Q: What does hybrid DFT (HSE06) give for the (110) surface plane of NiCuTe [F-43m, No. 216] (6.1 Å film)?
A: The workfunction is 4.91 eV.

Task: estimate the TASK result for the (0001) surface plane of NbNi$_{3}$ [P6$_{3}$/mmc, No. 194] (8.5 Å film).
Answer: workfunction 4.53 eV